{"formula": "TiPdCuIn", "sg": "F4̄3m", "xc": "DFT-r2SCAN", "theoretical energy gap [eV]": 0.00}
{"formula": "WO3", "sg": "Pbcn", "case": "V substituting for W, 1 in 8", "xc": "DFT-PBEsol", "theoretical width of the largest electronic gap close to EF [eV]": 1.214, "theoretical HOMO-LUMO gap [eV]": 0.000, "observed": "WO3 (P21/c): band gap 2.8 eV (n-type)"}
{"formula": "Ag2SnSSe2", "sg": "Cmc21", "case": "(010) surface, 3.6 Å film", "xc": "PET-MAD-S 1.6 (machine-learned potential)", "surface energy per unit area [J/m2]": 0.26}
{"formula": "ordered CdS₀.₈Se₀.₂", "sg": "R3̄m", "xc": "DFT-HSE06", "theoretical width of the largest electronic gap close to EF [eV]": 0.699, "theoretical HOMO-LUMO gap [eV]": 0.699}
{"formula": "CdZn4SeS3Te", "sg": "C2", "xc": "DFT-PBEsol", "volume [Å^3/atom]": 22.5}
{"formula": "Al₂WO₆(112̄0) slab", "sg": "P3̄1m", "case": "7.2 Å film", "xc": "DFT-PBEsol", "remark": "doubtful: the cell's symmetry or starting geometry may have kept it from a lower structure", "electron affinity [eV]": 5.19}
{"formula": "Ca₃Zr₃Te₃S₂O₁₆", "sg": "P1", "case": "close pair", "xc": "DFT-HSE06", "theoretical width of the largest electronic gap close to EF [eV]": 2.027, "theoretical HOMO-LUMO gap [eV]": 2.027, "binding energy Eb of the defect pair (negative for attraction) [eV]": 0.241}
{"formula": "NbWMo₂", "sg": "Fm3̄m", "case": "neutral vacant Nb site (VNb), 32-atom cell", "xc": "r2SCAN+SOC", "density of electronic states g(E) within roughly 0.4 eV on either side of the Fermi level [states/eV per atom]": 0.606}
{"formula": "stannite Cu₂HgSnTe₄", "case": "W incorporated on the Sn sublattice (WSn), 1 in 4", "xc": "BLYP", "remark": "doubtful: the moment doesn't fit the electron count, so bands are partly filled on this k-mesh", "theoretical HOMO-LUMO gap [eV]": 0.000}
{"formula": "TaSnS₂Se₂", "sg": "P3̄m1", "case": "neutral vacant Ta site (VTa), 24-atom cell", "xc": "rev-vdW-DF2", "density of electronic states g(E) within roughly 0.4 eV on either side of the Fermi level [states/eV per atom]": 0.308}
{"formula": "In₂Si₂O₇", "sg": "Fd3̄m", "case": "Cr incorporated on the Si sublattice (CrSi), 1 in 8", "xc": "r2SCAN+rVV10", "substitution energy E_sub [eV]": 2.71}
{"formula": "SrFeO₂Cl", "sg": "C2/m", "case": "neutral H at an interstitial site (Hᵢ), 30-atom cell, from the pure elements", "xc": "r2SCAN+rVV10", "remark": "not the ground state; doubtful: it includes the strain energy of another functional's geometry", "defect formation energy [eV]": 0.12}
{"formula": "CoAl3", "sg": "P-1", "xc": "DFT-r2SCAN", "density of electronic states g(E) within roughly 0.4 eV on either side of the Fermi level [states/eV per atom]": 0.262}
{"formula": "RbGaSbH", "sg": "P3m1", "case": "(11-20) surface, 10.9 Å film", "xc": "N12", "electron affinity [eV]": 2.13}
{"formula": "Ti3Nb2C4", "sg": "C2/m", "xc": "DFT (LDA)", "density of electronic states g(E) within roughly 0.2 eV on either side of the Fermi level [states/eV per atom]": 0.361}
{"formula": "VMoS2Te2", "sg": "Cm", "xc": "vdW-DF-cx", "density of electronic states g(E) within roughly 0.4 eV on either side of the Fermi level [states/eV per atom]": 0.344, "spin polarisation in the vicinity of the Fermi level [%]": -27.45, "highest spin moment of any atom [μ_B]": 0.687}